DFT results

TiAs (space group Fm-3m), -4.5% biaxial strain in the (001) plane, other dimensions held by PET-OMat-S (machine-learned potential) -> lowest q = 0 optical phonon frequency ν<sub>opt</sub> (minus sign if imaginary) 246.7 cm⁻¹
FeInO<sub>3</sub> (space group P6<sub>3</sub>/mmc), -2% equibiaxial strain in (0001) by PBEsol -> electronic DOS in a window of about ±0.2 eV centered on the Fermi energy 0.646 states/eV per atom, near-E<sub>F</sub> spin polarization -82.38 %, highest spin moment of any atom 2.294 μ_B, E(ε) − E(0) 9.016 meV/atom, average in-plane stress (tensile positive) -6.144 GPa
Ba<sub>2</sub>AlNbO<sub>6</sub> (barium aluminum niobate) (space group P4/mmm) by PBE -> G<sub>H</sub> 99.93 GPa, Hill Young's modulus E<sub>H</sub> 246.0 GPa, elastic stiffness c11 288.9 GPa, elastic stiffness c12 100.9 GPa, elastic stiffness c13 100.0 GPa
Mo<sub>3</sub>Ni<sub>2</sub>RuSi<sub>3</sub> (space group P3m1) by SevenNet-l3i5 (machine-learned potential) -> lowest q = 0 optical phonon frequency ν<sub>opt</sub> (minus sign if imaginary) -40.13 cm⁻¹